DFT results

With PBE0-D3(BJ)/SMD//B3LYP-D4, we obtain for H3O⁺-mediated Ge–Si bond hydrolysis in Ge(SiH3)(OH)2–SiH3 (SiGe cluster model) in aqueous solution (direct mechanism with no adduct intermediate, 3 additional explicit waters, etchant concentration 1 mol/L) (remark: this method missed its lab check; the change with temperature is unreliable; probably too high, as the hydronium must stay beside the bond; ωB97M-V's barriers for Ge and SiGe are far above those from measured etch rates) a log10 of the Eyring rate per bond in s⁻¹ (80 °C, 1 mol/L of etchant) of -16.3 and a log10 of the Eyring rate per bond in s⁻¹ (160 °C, 1 mol/L of etchant) of -13.0. Calculations on Si–Ge bond cleavage in Si(GeH3)2F-GeH3 (a cluster model of SiGe) by OH⁻ in aqueous solution (3 extra explicit H2O, [etchant] = 1 M, associative pathway) with LC-ωPBE-D3(BJ)/SMD//B3LYP-D4 (remark: this method missed its lab check; the change with temperature is unreliable; ωB97M-V's barriers for Ge and SiGe are far above those from measured etch rates) yield a log10 of the Eyring rate per bond in s⁻¹ (80 °C, 1 mol/L of etchant) of 5.7. With r2SCAN-D4/SMD//B3LYP-D4, we obtain for the acid-hydrolytic rupture of the Si–N linkage of Si(NHSiH3)(OH)2-NHSiH3 (a molecular model of silicon nitride) by H3O⁺ in aqueous media (3 extra explicit H2O, [etchant] = 1 M, associative pathway) (remark: this method missed its lab check; the change with temperature is unreliable; ωB97M-V's Si-N barriers are far below those from measured etch rates) a log10 of the Eyring rate per bond in s⁻¹ (80 °C, 1 mol/L of etchant) of 4.9 and a log10 of the Eyring rate per bond in s⁻¹ (160 °C, 1 mol/L of etchant) of 4.5. Calculations on the aqueous cleavage of the Ti-N bond of Ti(OOH)(OH)2-NHTi(OH)3 (a cluster model of titanium nitride in peroxide) by acid hydrolysis with H3O⁺ (hydrolysis reaction, 3 additional explicit waters, etchant concentration 1 mol/L) with ωB97M-V/C-PCM//B3LYP-D4 (remark: this method missed its lab check; the change with temperature is unreliable; the metal has fewer neighbors than in many solids, so may react far more easily than its film; the metal may hold too few waters; ωB97M-V's barriers on metals are below measured ones; forms with a further bridge, which can be much lower, were left out) yield a log10 of the Eyring rate per bond in s⁻¹ (80 °C, 1 mol/L of etchant) of 6.4 and a log10 of the Eyring rate per bond in s⁻¹ (160 °C, 1 mol/L of etchant) of 6.7.